formula & symmetry & case & theory & remark & surface energy [J/m^2] \\
\hline
Hf$_2$TaC$_2$N(11$\bar{2}$0) & P3m1, trigonal & 9.6 Å thick & MACE-MPA-0 (machine-learned potential) & - & 2.79 \\
In$_3$Te(001) & Pnma, orthorhombic & 9.7 Å thick & WC & doubtful: it includes the strain energy of another functional's geometry & 0.32 \\
Hf$_4$ZrCu(101) & P4/mmm, tetragonal & 12.1 Å thick & DFT (PBEsol) & - & 2.07 \\
Fe$_2$Zr$_2$CSi$_2$(100) & C2/m, monoclinic & 4.0 Å thick & PET-OMat-S (machine-learned potential) & - & 2.70 \\
La$_2$PdO$_2$(100) & I4/mmm, tetragonal & 7.9 Å thick & AM05 & doubtful: it includes the strain energy of another functional's geometry & 0.78 \\
InAl$_2$C(10$\bar{1}$0) & P6$_3$/mmc, hexagonal & 8.1 Å thick & DFT (PBEsol) & - & 1.18 \\
CeCuOS(100) & P4/nmm, tetragonal & 5.8 Å thick & DFT (PBEsol) & - & 0.98 \\
Zr$_4$ZnGaC$_2$(11$\bar{2}$0) & P$\bar{6}$m2, hexagonal & 6.6 Å thick & HSE06 hybrid DFT & doubtful: it includes the strain energy of another functional's geometry & 1.96 \\